Task: estimate the hybrid DFT (HSE06) result for Ru on Ge's site in diamond-cubic Ge (space group Fd-3m) (at the measured lattice, charge -1, spin 1/2, about C3v symmetry, nucleus: Ge with 1 Ru at 2.37 Å and 3 Ge at 2.45 Å, 2.37 Å from the atom with the most spin) (remark: sensitive to the k-mesh; rough, as it's sensitive to the k-mesh; the isotropic part lacks core polarization).
Answer: isotropic ⁷³Ge hyperfine coupling a -45.5 MHz and axial ⁷³Ge hyperfine coupling b (A∥ = a + 2b) -2.10 MHz

Task: estimate the hybrid DFT (HSE06) result for a Sc-for-Ge substitution (Sc$_{\mathrm{Ge}}$) in rutile germania (space group P4$_{2}$/mnm) (charge 0, spin 1/2, about Cs symmetry, nucleus: Ge with 6 O at 1.81 to 1.95 Å, 1.95 Å from the atom with the most spin) (remark: the isotropic part lacks core polarization).
Answer: isotropic ⁷³Ge hyperfine coupling a 7.01 MHz and axial ⁷³Ge hyperfine coupling b (A∥ = a + 2b) 0.23 MHz